DFT results

- tetragonal FePd2Pt6 in P4_2/mnm, no. 136: r²SCAN calculated electronic band gap 0.00 eV
- NbV in Pm-3m: r²SCAN calculated electronic band gap 0.00 eV
- monoclinic Rb5Hf2F13 in C2/m, no. 12: r²SCAN calculated electronic band gap 7.02 eV
- orthorhombic CsCuGaF6 in Imma, no. 74: r²SCAN calculated electronic band gap 1.17 eV
- triclinic CoMnB2O5 in P-1, no. 2: HSE calculated electronic band gap 4.37 eV
- triclinic KMn(PO4)2 in P-1, no. 2: HSE calculated electronic band gap 1.03 eV
- monoclinic RbYHgO3 in P2_1/m, no. 11: HSE calculated electronic band gap 3.71 eV
- rhombohedral Cs3Cu3As2 in R-3m, no. 166: HSE calculated electronic band gap 2.02 eV